Within r²SCAN, cadmium nitride [R-3c, no. 167] is found to have an electronic DOS in a window of about ±0.2 eV centered on the Fermi energy of 0.120 states/eV per atom. CuMn2MoO6 [R3, no. 146] was studied in GGA-PBEsol, where its electronic DOS in a window of about ±0.2 eV centered on the Fermi energy equals 0.425 states/eV per atom, its spin polarization P close to the Fermi level equals -65.16 % and its largest local magnetic moment (spin contribution) equals 3.658 μ_B. Within WC, MnIrCoSi [F-43m] (at 12 GPa) is found to have an electronic DOS in a window of about ±0.2 eV centered on the Fermi energy of 0.264 states/eV per atom, a mean Fermi speed of 5.643 10⁵ m/s, a spin polarization P close to the Fermi level of 89.66 % and a largest local magnetic moment (spin contribution) of 3.148 μ_B. Pd7Ti [I4/mmm, no. 139] was studied in r²SCAN, where its electronic DOS in a window of about ±0.2 eV centered on the Fermi energy equals 0.819 states/eV per atom.